Calculated properties

We ran r2SCAN+rVV10 on Bi₂CaSe₄ (space group I4̄m2, tetragonal) and found that its mean atomic volume is 28.7 Å³/atom.